{"formula": "an O vacancy near the interface of nitrided SiO2 on the polar faces of 4H-SiC", "case": "1.5 Å into the amorphous SiO2 from interface 2, the C face, (000-1), of 4H-SiC against nitrided SiO2, at a site bonded to 2 Si", "xc": "r²SCAN", "remark": "one site in one model; shallow levels aren't counted", "thermodynamically stable charge state with EF at the 4H-SiC valence band maximum [e]": 2, "stable defect charge in the n-type limit (EF = E_CBM) of 4H-SiC [e]": 0.00}